Crystal	System	Theory	Remark	Result
θ-TaN(0001), with a full layer of NH in the places of the next N	surface Ta atom (bonded to 6 N; 4.1 Å below the surface's top heavy atom; one of 12 alike)	r2SCAN ΔSCF on r2SCAN+rVV10 geometries	its lab check passed, but had no case like this; an idealized termination; the slab is probably too thin, so it may be 0.4 eV off; its calibration, in a metal, may not carry over	BE(Ta 4f7/2) relative to the Fermi edge with single-line experimental calibration 22.97 eV
pristine Ta(110)	surface Ta atom (bonded to 10 Ta, and to O of the adsorbate; level with the adsorbate-free surface's top heavy atom; one of 2 alike) beside reacted H2O (split into OH (on Ta) and H (on Ta)), surface coverage 0.81 nm⁻²	RPBE ΔSCF on r2SCAN+rVV10 geometries	other products may be lower	BE(Ta 4f7/2) relative to the Fermi edge with single-line experimental calibration 22.03 eV; Ta 4f7/2 binding energy shift relative to the substrate peak 0.46 eV